Simulation summary

* film of tetragonal Ti₅Se₄(100) on trirutile ZnSb₂O₆(101): r2SCAN+rVV10 with HSE06 band edges (remark: this method failed a lab check: a barrier's change between two metals on one substrate) n-type barrier height -0.207 eV, p-type barrier height 3.02 eV
* Zn₂MnO₃ [Pmc2₁, orthorhombic]: HSE calculated E_gap 2.08 eV